Simulation summary

r2SCAN+rVV10 with HSE06 band edges run on AgCu₂NbSe₄ (P-42m), Cu vacancy (V(Cu)) finished: number of unpaired spins in charge state 0 = 1, number of unpaired spins in charge state -1 = 0.00
r2SCAN+rVV10 with HSE06 band edges run on palladium diselenide (PdSe₂) (P2₁/c), Sb incorporated on the Se sublattice (Sb(Se)) (remark: further charges may be stable) finished: number of unpaired spins in charge state 0 = 1, number of unpaired spins in charge state -1 = 0.00